[PET-OMAD-S (machine-learned potential)] Cu2In2TeS3 [C2]: atomic volume = 22.7 Å³/atom
[DFT-HSE06] CaRu2GeAs [I4mm]: ΔEf = -0.73 eV atom⁻¹
[DFT-PBEsol] RuCoNiAl3 [#99]: atomic volume = 12.1 Å³/atom
[DFT-r2SCAN] B2 cobalt monosilicide, -0.75% biaxial strain in the (001) plane: atomic volume = 10.5 Å³/atom